Computed values

Crystal; Space group; Theory; Index of refraction at 21° to the a-axis for a wavelength of 589 nm; n (λ = 589 nm, E at 38° to b); Refractive index at 589 nm at 42° to the c axis
C₂₆H₂₆Br₂N₄O₂; P-1; r²SCAN+rVV10 shifted to the HSE06 gap; 1.33; 1.90; 2.11